r2SCAN+rVV10 run on Sc4Nb6Ge5As in Amm2, No. 38, far configuration finished: mean density of states in a window of roughly ±0.4 eV centred on EF = 0.498 states/eV per atom, defect pairing energy (negative when pairing is favourable) = 0.001 eV
HSE run on intermetallic IrAu8 in I4/mmm, No. 139, substitutional copper on the gold site (next to 11 Au and 1 Ir), 4.17% Cu substitution finished: mean density of states in a window of roughly ±0.4 eV centred on EF = 0.391 states/eV per atom
r2SCAN+rVV10 run on SrCoRuGe2 (strontium cobalt ruthenium germanide) in I-4m2, No. 119, neutral ruthenium self-interstitial, 25-atom supercell finished: mean density of states in a window of roughly ±0.4 eV centred on EF = 0.565 states/eV per atom
HISS run on intermetallic Zr2WMo3 in R-3m, No. 166, substitutional titanium on the tungsten site, 1/4 substitution finished: mean density of states in a window of roughly ±0.4 eV centred on EF = 0.440 states/eV per atom
HSE run on intermetallic TaNbW6 in P4/mmm, No. 123, neutral antisite niobium on the tantalum sublattice, 32-atom supercell finished: mean density of states in a window of roughly ±0.4 eV centred on EF = 0.337 states/eV per atom
HSE run on NaLiFe2P2 (sodium lithium iron phosphide) in P4mm, No. 99, substitutional selenium on the phosphorus site (site 2 of 2), 1/8 substitution (remark: doubtful: the cells may be in different spin or electronic states, so their differences needn't come from the stated change) finished: mean density of states in a window of roughly ±0.4 eV centred on EF = 0.171 states/eV per atom
GGA-PBEsol run on intermetallic TiPd7 in Fm-3m, No. 225, neutral antisite titanium on the palladium sublattice (next to 10 Pd and 2 Ti), 32-atom supercell finished: mean density of states in a window of roughly ±0.4 eV centred on EF = 0.885 states/eV per atom
LAK run on Ga4AlAsSb4 in R3m finished: mean density of states in a window of roughly ±0.4 eV centred on EF = 0.036 states/eV per atom
SG4 run on intermetallic Pt3Ag in C2/m, No. 12 finished: mean density of states in a window of roughly ±0.4 eV centred on EF = 1.116 states/eV per atom
optPBE-vdW run on intermetallic Zr8Fe3Pt in C222, No. 21 finished: mean density of states in a window of roughly ±0.4 eV centred on EF = 1.137 states/eV per atom
r2SCAN+rVV10 run on L12 FePd3 in Pm-3m, No. 221, substitutional bismuth on the iron site, 1/8 substitution finished: mean density of states in a window of roughly ±0.4 eV centred on EF = 0.692 states/eV per atom, spin polarisation near the Fermi level = -41.24 %, total magnetization of the cell = 31.54 μ_B, maximum atom-resolved spin moment = 3.614 μ_B
r2SCAN-L run on Ti2C (titanium carbide) in I41/amd, No. 141 finished: mean density of states in a window of roughly ±0.4 eV centred on EF = 0.528 states/eV per atom
DFT-LDA run on Nb2MoSe2Te4 in P3m1, No. 156 finished: mean density of states in a window of roughly ±0.4 eV centred on EF = 0.651 states/eV per atom
HSE12s run on Ca5Bi3O (calcium bismuth oxide) in Fmmm, No. 69, substitutional germanium on the bismuth site (9-fold site), 1/12 substitution finished: mean density of states in a window of roughly ±0.4 eV centred on EF = 0.138 states/eV per atom
r²SCAN run on CuAl6 in I4/mmm, Co substituting for Cu, 1 in 5 finished: mean density of states in a window of roughly ±0.4 eV centred on EF = 0.321 states/eV per atom
SG4 run on Rb2NbBr2I4 in C2/m, No. 12 finished: mean density of states in a window of roughly ±0.4 eV centred on EF = 0.773 states/eV per atom
r2SCAN+SOC run on intermetallic Hf2Zn3Ga in Pmm2, No. 25, neutral hafnium vacancy (next to 2 Ga, 2 Hf and 10 Zn), 36-atom supercell finished: mean density of states in a window of roughly ±0.4 eV centred on EF = 0.423 states/eV per atom
r²SCAN run on AgZn5Ga4 in R-3m, neutral N interstitial, 40-atom cell finished: mean density of states in a window of roughly ±0.4 eV centred on EF = 0.275 states/eV per atom
GGA-PBEsol run on intermetallic Sc3Fe8Ga in Cm, No. 8, substitutional osmium on the iron site (site 1 of 4), 1/24 substitution (remark: doubtful: it relaxed to a cell whose proportions differ from the given one's by over 8%) finished: mean density of states in a window of roughly ±0.4 eV centred on EF = 0.835 states/eV per atom, spin polarisation near the Fermi level = -4.80 %, total magnetization of the cell = 33.07 μ_B, maximum atom-resolved spin moment = 1.847 μ_B
HSE run on Cr2MoVN4 (chromium molybdenum vanadium nitride) in P-6m2, No. 187 finished: mean density of states in a window of roughly ±0.4 eV centred on EF = 0.316 states/eV per atom
GGA-PBEsol run on MgAg2AsS4 in I-4, No. 82, substitutional cadmium on the silver site (site 2 of 2), 1/8 substitution finished: mean density of states in a window of roughly ±0.4 eV centred on EF = 0.276 states/eV per atom
r2SCAN+SOC run on intermetallic Au7AgIn6Sn2 in Pmm2, No. 25, substitutional bismuth on the tin site (next to 2 Ag and 5 Au), 1/4 substitution finished: mean density of states in a window of roughly ±0.4 eV centred on EF = 0.317 states/eV per atom
MS-B86bl run on Ta9Pd25Si2 (tantalum palladium silicide) in Cm, No. 8, two dopants in close proximity finished: mean density of states in a window of roughly ±0.4 eV centred on EF = 0.466 states/eV per atom
HSE run on Ti3TaNb3C7 in R3m finished: mean density of states in a window of roughly ±0.4 eV centred on EF = 0.237 states/eV per atom